First-principles data

## Si(001)/Si4O5N2 interface, Si dangling bond (backed by three Si, a model of the Pb1 centre) with added O near the interface, 1.1 Å on the silicon side of interface no. 2
r2SCAN meta-GGA results
remark: one site in one model; the site was built around H, so may be tight; a lower structure may be missing; the passivant also bonds to other atoms; a nearby site is lower; a lower state of another sort isn't counted; includes a wider rearrangement of the stack; not checked against measurements
binding energy Eb referenced to an isolated O atom, positive for a bound state, with the defect charge unchanged at +1: 5.01 eV
binding energy Eb referenced to an isolated O atom, positive for a bound state, with the defect charge unchanged at 0: 4.95 eV

## clean (110) surface of molybdenum, reaction MoCl5 → MoCl4* + Cl* at a full inhibitor layer of pyrrole (bound by pyrrole → C4H4N* + ½ H2; 4.6 per nm²), less one molecule per cell,, 1.54 nm² supercell
r2SCAN+rVV10 results
remark: not checked against measurements; other bonds change too; the inhibitors move aside, over an unknown barrier
reaction energy from the separated reactants to the adsorbed products: -3.57 eV

## amorphous mixed oxide of indium, gallium and zinc in the atomic proportions 1:1:4, Zn atom (bonded to 4 O; 2.04 Å from the defect) at an O vacancy (charge +2; the missing O was bonded to 4 Zn; nearest metals Zn at 2.0 Å, Zn at 2.1 Å, Zn at 2.2 Å, Zn at 2.8 Å and Zn at 3.3 Å)
r2SCAN meta-GGA results
remark: not checked against measurements; a learned potential made the glass; without the cell's charged background, about 0.2 eV higher per unit of positive charge; with the core hole its sign may differ
initial-state chemical shift of the Zn 1s binding energy from its mean in the defect-free film: -0.09 eV
ΔEB(Zn 1s, initial state) with respect to the same site in the defect-free cell: 0.12 eV

## the gas-phase dissociative ionization e⁻ + WCp(CO) → WCp⁺ + CO + 2 e⁻
PBE0-D3(BJ)//ωB97X-D3(BJ) results
remark: not checked against measurements; a ground state's spin is unsure
thermodynamic threshold (T = 0 K): 8.79 eV

## (0001) slab in vacuum with 6 cation layers cleaved from bulk wurtzite AlN (space group P6_3mc), 2 by 2 cell, the positive face taking up 4 F⁻ and the negative face the same number of H⁺ for every 33 Å²
r2SCAN+rVV10 results
remark: not checked against measurements
polar displacement in the middle of the film as a fraction of the bulk value, along the bulk displacement direction: 115 %
abs. IP polar displacement, cations vs. anions, film center: 0.000 Å
mid-film polar displacement δz (cations relative to anions, z toward the positive face): 0.675 Å

## tetragonal BaTiO3 in P4mm, interstitial Mo
r2SCAN with HSE06 band edges results
remark: the perfect host is probably unstable at 0 K; a lower state may be missing; an unsure finite-size correction; such peaks were too low in GaN
peak photon energy emitted if electron capture by the +6 charge state is radiative: 0.77 eV

## Si(110), with one F on each top Si atom, etch step (*Si)(*SiF)2SiF + H2O(g) + H2O(g) → (*Si)(*SiF)2Si(OH) + HF(g) + H2O(g) (H2O replacing F, with a second H2O as the proton's relay), 1.25 nm² cell
HSE06-D3(BJ)//r2SCAN+rVV10 results
remark: r2SCAN+rVV10 missed its lab check on barriers; a higher saddle may lie on the way
activation energy Ea with respect to the adsorbed reactant state: 0.91 eV
transition-state energy relative to the separated reactants: -0.07 eV
E(TS) − E(adsorbed products): 0.13 eV
overall energy barrier (largest increase from any state to a subsequent one, including desorption): 1.14 eV

## aqueous equilibrium [VO(OH)3] + H3PO4 + H2O ⇌ [VO2(H2PO4)(H2O)3], ligand, in any protonation state: phosphate
ωB97M-V/SMD//B3LYP-D4 with 12 explicit outer waters plus a DLPNO-CCSD(T) correction found without them results
remark: not checked against measurements, and ωB97M-V/SMD's mean absolute error on binding constants is 1.8 log units; a large T1 diagnostic
logarithm of the equilibrium constant (log_10 K) at 25 °C: 8.3

## GaN in P63mc, interstitial H at the threading edge (a-type) dislocation, Burgers vector 1/3⟨11-20⟩, line along [0001], glide plane (1-100), core structure: 5/7 ring, one defect per 10.4 Å of line
HSE06 on r2SCAN geometries results
remark: the same calculation in r2SCAN missed its lab check in Si
E_bind to the dislocation, positive when bound, EF at 51% of Eg from the valence band maximum, q_core = 0 and q_bulk = +1: 2.45 eV
defect–dislocation interaction energy at defect charge q = +1, with attraction counted as positive: 2.41 eV
defect–dislocation interaction energy at defect charge q = -1, with attraction counted as positive: 4.36 eV

## gas-phase reaction Fe(CO)4(PEt3) → Fe(CO)3(PEt3) + CO
ωB97M-V//PBE0-D3(BJ) results
remark: this method missed its lab check; the functionals disagree widely; a ground state's spin is unsure
bond dissociation enthalpy at 298 K: 156.3 kJ mol⁻¹
Gibbs free energy of reaction at 298 K and 1 bar: 95 kJ mol⁻¹
Gibbs free energy of reaction at 500 K and 1 bar: 54 kJ mol⁻¹
Gibbs free energy of reaction at 700 K and 1 bar: 15 kJ mol⁻¹

## D019 MoRh3, monocrystalline with (11-20) top facet, current flow along [0001], zero surface specularity
r2SCAN + a Boltzmann size-effect model results
remark: not checked against measurements; its bulk resistivity comes from a calculation that missed its lab check
ρ(295 K) of a square wire, w = h = 5 nm: 30.0 μΩ-cm
ρ(295 K) of a square wire, w = h = 10 nm: 25.2 μΩ-cm
ρ(295 K) of a square wire, w = h = 20 nm: 22.4 μΩ-cm

## carbon-depositing step CH3C* → CH3* + C* on the (10-11) face of ruthenium
rev-vdW-DF2 results
C–C distance at the transition state (breaking bond): 2.06 Å
rigid-slab imaginary frequency at the first-order saddle point, given as a positive number: 377 cm-1
total net Bader charge of the adsorbed species in the TS geometry: -0.68 e
ZPE difference between transition state and initial state: -0.08 eV

## zincite (ZnO), Bi on the Zn site, ground-state configuration in each charge state
HSEsol results
remark: not checked against measurements
trace of the relaxation volume tensor for q = +1, EF at the VBM: 14.3 Å^3
V_rel (q = +1, EF = CBM): 16.7 Å^3
strain derivative of the defect formation energy, dE_f/dε, for biaxial tension in the (001) plane, q = +1, EF at the VBM: -159 meV/%
dE_f/dε (uniaxial stress ∥ [100], tensile ε > 0, q = +1, EF = E_VBM): -44 meV/%

## CdS in P63mc, Sb on S's site at the I2 stacking fault on (0001), charge state -1
r2SCAN meta-GGA results
remark: not checked against measurements
dopant segregation energy at the site closest to the fault plane, taken from the side of the polar fault with the lower dopant energy, negative values meaning segregation is favored: 0.003 eV
minimum segregation energy over sites near the planar fault, for the side of the polar fault on which the defect has the lower energy, negative if bound to the fault: -0.012 eV

## abstraction In(CH3)3(g) + Cl(g) → In(CH2)(CH3)2(g) + HCl(g)
ωB97M-V//ωB97X-D3(BJ) results
remark: this method missed its lab check on activation energies; the saddle lies below the separated products
enthalpy barrier at 298 K with respect to the free reactants on the doublet potential energy surface: -31.9 kJ mol⁻¹

## perovskite SrTiO3 with 2 Y for Sr and 1 Sr vacancy in 8 formula units, lowest arrangement found, stress-free, space group Pmm2, pseudocubic axes a ≤ b ≤ c
r2SCAN+rVV10 results
remark: not checked against measurements; omits the quantum motion that keeps real SrTiO3 non-polar; includes local shifts around the defects
average polar displacement of Ti along a: 0.000 Å
mean polar displacement Δ_Ti along b: 0.000 Å
avg. Ti polar shift ∥ c: 0.197 Å

## gas-phase ligand exchange Ru(CH3)Cp(CO)2 + AlH3 → RuHCp(CO)2 + AlH2(CH3)
ωB97X-D3(BJ) results
activation entropy at 298 K and 1 bar relative to the separated reactants on the singlet surface: -151.4 J/(mol K)
ZPE contribution to ΔH‡ relative to the separated reactants on the singlet surface: 4.3 kJ mol⁻¹

## SiBr* on TiSi2(131) (C54 phase, Si/Ti termination, cell with a < b < c)
rev-vdW-DF2 results
remark: some starts fell apart, so it may be short-lived
shortest bond from adsorbate Si to surface Si: 2.41 Å
minimum adsorbate–surface Si–Ti distance: 2.56 Å
minimum adsorbate–surface Br–Ti distance: 2.51 Å
Si–Br bond length in the adsorbate: 2.51 Å

## Co in P63/mmc, cleavage through a sheet of Zr on Co sites in the (0001) plane, 4.78 Zr atoms/nm² (1 per 4 primitive surface cells), charge-neutral supercell, cleaved between atomic layers 1.98 Å apart
GGA-PBEsol results
remark: not checked against measurements
rigid ΔW_sep per Zr atom (doped minus pure crystal): -0.46 eV
σ_max of the rigid traction–separation curve: 32.4 GPa
relative change in cohesive strength (peak traction) vs. the pure crystal: -10.9 %

## gaseous SnMe3(OCH2CF3), name: trimethyl(2,2,2-trifluoroethoxo)tin
PBE0-D3(BJ)//ωB97X-D3(BJ) results
remark: not checked against measurements; the ion is at best metastable; a dipole-bound anion wouldn't show in this basis
adiabatic electron affinity: 0.04 eV

## amorphous InGaZnO4 with a low mass density of 5.24 g cm⁻³, O atom (neighbours Ga at 1.86 Å (which has 4 O), Ga at 1.86 Å (4 O), In at 2.11 Å (5 O)), quenched structure 1, no defects, broadening of 1 eV, energy axis shifted so the ZnO peak matches experiment
r2SCAN with a full core hole results
remark: such values missed their lab check; a learned potential made the glass
O K-edge absorption onset at a cross section of 0.25 Mb: 532.41 eV
O K-edge XAS centroid (528–548 eV): 538.71 eV
O K-edge XAS peak position (1st of 2 peaks): 534.5 eV
photon energy of O K-edge absorption peak 2 of 2: 538.2 eV

## interstitial H in amorphous In-Ga-Zn-O with an In:Ga:Zn atomic ratio of 2:2:1
r2SCAN meta-GGA results
remark: a learned potential made the glass; not checked against measurements; in r2SCAN it would probably ionise first at some sites
standard deviation over sites of the lowest single-hop migration barrier for H moving between metal atoms, charge state -1: 0.28 eV

## gaseous RuCpCl⁺, doublet, cation of: chloro(cyclopentadienyl)ruthenium
ωB97X-D3(BJ) results
Ru Hirshfeld charge: 0.59 e
q_Hirshfeld(Cp): 0.47 e
Cl Hirshfeld charge: -0.07 e
Hirshfeld spin population on the Ru atom: 0.83
Hirshfeld spin population of the cyclopentadienyl (Cp) group: 0.04
Hirshfeld spin population on the Cl atom: 0.13

## bare W(110), reaction [C2H3O2]* + MoCl5 → Cl* + [C2H3O2]MoCl4* at a full inhibitor layer of acetic acid (bound by AcOH → C2H3O2* + ½ H2; 7.4 per nm²), less one molecule per cell,, 1.48 nm² cell, gas at 10 Pa
transition-state theory on rev-vdW-DF2//r2SCAN+rVV10 results
remark: not checked against measurements; an upper limit; each molecule is taken to wait as the bound ion; from a constrained structure, not a true saddle; the adsorbed precursor is ionized, so this holds only at about one per cell; the true top may be higher; with estimated vibrations
log10[k(400 °C)/s⁻¹] for the adsorbed precursor state reacting: -12.4

## OH-terminated amorphous SiO2 (4.1 OH nm⁻²), C atom (in a molecule with no bond to the surface; bonded to O and 2 C; one of 2 alike) of intact adsorbed acetylacetone (enol), adsorbate coverage of 0.69 per nm²
HSE06 ΔSCF on r2SCAN+rVV10 geometries results
remark: its lab check passed, but had no case like this; one small patch, and a learned potential made the glass; the surface is metastable, as it has a lower form
C 1s BE (vs. E_vac of the adsorbate-free surface, one-point calibration to experiment): 293.15 eV

## clean Si(001)-2×1, with its top three layers of Ge, reaction SiHCl3(g) → SiHCl2* + Cl* (dissociative adsorption; the two halves go to the two atoms of one dimer) at whichever two nearby dimer atoms give the lowest path (bare Ge and bare Ge), 2.36 nm² cell
transition-state theory on rev-vdW-DF2//r2SCAN+rVV10 results
remark: r2SCAN+rVV10 missed its lab check on barriers
decadic logarithm of the rate per available site in 1/s, from the gas phase over the barrier, at 1 Torr and 400 °C: -0.6
decadic logarithm of the rate per available site in 1/s, from the gas phase over the barrier, at 1 Torr and 600 °C: -0.2
decadic logarithm of the rate per available site in 1/s, from the gas phase over the barrier, at 1 Torr and 800 °C: 0.1
decadic logarithm of the rate per available site in 1/s, from the gas phase over the barrier, at 1 Torr and 1000 °C: 0.3
log10 k (s⁻¹) for barrier crossing from the adsorbed state, 400 °C: 8.2
log10 k (s⁻¹) for barrier crossing from the adsorbed state, 600 °C: 9.0

## pristine copper (111) substrate, F atom (bonded to 3 Cu of the surface; one of 2 alike) of reacted XeF2 (split into Xe (with no bond to the surface) and 2 × F (on Cu)), adsorbate coverage of 1.14 per nm²
PBEsol ΔSCF on r2SCAN+rVV10 geometries results
remark: not checked against measurements; other products may be lower
chemical shift of the fluorine 1s binding energy relative to fluorine bonded to xenon in XeF2 vapour, corrected by adding the work function of the adsorbate-free surface: -3.39 eV

## a bilayer of α-In2Se3 (fourfold side down) on α-In2Se3 (fourfold side up) in AcBbA AbBcA stacking, at +1% biaxial strain, sites lettered from the bottom, anions in capitals
HSE06-D3(BJ) on r2SCAN+rVV10 geometries results
remark: not checked against measurements; a layer's own planes slip at some shifts, so it may keep its form only by symmetry; sensitive to the layer spacing, which this method didn't relax
energy difference from the AcBbA BcCaB-stacked bilayer: 152.08 meV per unit cell

## O vacancy in amorphous In–Ga–O with a cation ratio In:Ga of 1:5, mean across sites
DD-PBE0 results
remark: a learned potential made the glass; not checked against measurements; only 12 of 32 sites gave a value; in r2SCAN it would probably ionise first at most sites; a larger cell would probably lower r2SCAN's barrier at most sites
lowest single-hop vacancy migration barrier, charge 0: 2.20 eV

## the gas-phase dissociative electron attachment e⁻ + BH → B⁻ + H
r2SCAN-D4//ωB97X-D3(BJ) results
remark: not checked against measurements
thermodynamic threshold (T = 0 K): 2.72 eV

## single In atom on freestanding monolayer h-BN with one N vacancy
r2SCAN+rVV10 results
remark: not checked against measurements
through-layer migration barrier for an atom landing on the upper face, relative to its landing site: 5.03 eV
out-of-plane diffusion barrier across the sheet from the bottom side, from the landing site: 5.03 eV

## perovskite CaTiO3 with 1 Ti replaced by Zr in a supercell of 8 formula units, stress-free, space group P1, pseudocubic axes a ≤ b ≤ c
GGA-PBEsol results
remark: the same calculation in r2SCAN+rVV10 missed its lab check; the cell is polar, so this may be a frozen ferroelectric's response
soft-mode frequency along the a axis: 84 cm-1
soft-mode wavenumber along b: 84 cm-1
polar soft-mode frequency ωSM along c: 79 cm-1
relative weight of the soft mode in the phonon part of the permittivity (E ∥ a): 0.33
ratio of the soft-mode dielectric strength to the ionic permittivity along b: 0.33
relative contribution of the soft mode to the lattice dielectric constant along c: 0.41